Calculated properties

We ran DFT-PBEsol on trigonal NPbSbZr (space group P3m1, No. 156) and found that its average volume per atom is 23.8 Å³ per atom.